We ran ωB97X-D3(BJ) on gaseous SeOF3 (name: trifluorooxoselenium) and found that its zero-point energy EZP is 0.264 eV, its lowest harmonic vibrational frequency is 153 cm^-1 and its highest ν_harm is 1058 cm^-1.

We ran ωB97X-D3(BJ) on gaseous GeCl4(PMe3)⁺ (doublet, in loosely held pieces, cation of: tetrachloro(trimethylphosphine)germanium) and found that its minimum Ge-Cl distance is 2.130 Å and its Ge–P distance is 4.902 Å.